Crystal	Case	Method	Remark	Core-level N 1s binding-energy shift (relative to N bonded to 2 C and Zr in gaseous ZrCp(NMe2)3, a mean over 3 such atoms) [eV]
amorphous HfO<sub>2</sub> surface at a coverage of 6.7 OH per nm²	N atom (in C9H17N2Zr; bonded to 2 C and Zr, and to Hf of the surface) of the adsorbed product of the step O-H* + ZrCp(NMe2)3 → O-Zr(C5H5)(NMe2)2* + HNMe2, coverage 0.84 × 10¹⁴ cm⁻²	HSE06 ΔSCF on r²SCAN+rVV10 geometries	not checked against measurements; one small patch, and a learned potential made the glass; the product may have lower forms	-0.42